Simulation summary

Fe3Ni2 (P-3m1); PET-OMat-S (machine-learned potential); bulk modulus B_0 147 GPa; vs observed: Fe0.60Ni0.40 (alloy, Fm-3m): bulk modulus 129 GPa (paramagnetic-state modulus)
Li2MnGeSe4 (I-42m); DFT (PBEsol); bulk modulus B_0 38 GPa
CaCoMg2 (Cmcm); SevenNet-l3i5 (machine-learned potential); bulk modulus B_0 34 GPa
CoCu (Amm2); MEAM (force field); bulk modulus B_0 178 GPa